First-principles data

When cubic Ag2O (Pn-3m) is calculated with r2SCAN, the calculated density is 7.15 g/cc and the E_coh is 3.01 eV/atom. As measured, Ag2O (Pn-3m) has a density of 7.143 g/cm³ and a cohesive energy of 849.32 kJ/mol (enthalpy of atomisation at 298.15 K).
We ran r²SCAN+U on Fe9 O16 V3 (P1) and found that its calculated density is 4.98 g/cc.